Formula, Case, Functional, Remark, Vibrational frequency in the harmonic approximation [cm^-1]
OH-terminated α-cristobalite SiO2(101) with 4.9 single Si-OH groups per nm², "band of the bend of OH bonded to Si (one mode per cell) at the reacting site after the step O-H* + Hf(NEt2)4 → O-Hf(NEt2)3* + HNEt2, 1.6 nm² cell", PBEsol, such values missed their lab check in r2SCAN+rVV10; the product may have lower forms, 1295